Computed values

Ca2Ba3Si2N6 (C2/c, monoclinic); r2SCAN (remark: without LO-TO splitting); highest zone-center phonon frequency: 828 cm-1
BaAuSn3 (I4mm); r2SCAN (remark: without LO-TO splitting); highest zone-center phonon frequency: 161 cm-1